Simulation summary

Task: estimate the r2SCAN+rVV10 result for the ligand transfer O* + PCl3 → O-PCl2* + Cl*, which hands Cl to a top Zr atom (originally bonded to 6 O) on bare monoclinic ZrO2(-111) (1.33 nm² cell) (remark: not checked against measurements; the ligand ends on another atom).
Answer: reaction energy (from the separated reactants to the product, at the best site found) -3.02 eV

Q: What does rev-vdW-DF2 give for an ordered monolayer of the sulfonic acid C6H6O3S (R-SO3H → RSO3* + H*, R = phenyl, H* on a surface anion) on uncoated AlN(10-10) substrate (remark: not checked against measurements; a small difference, which magnifies errors)?
A: The reaction energy per added molecule (on going from 2.59 to 3.24 per nm², negative if favourable) is -5.2 eV and the reaction energy per added molecule (on going from 3.24 to 4.32 per nm², negative if favourable) is -2.9 eV.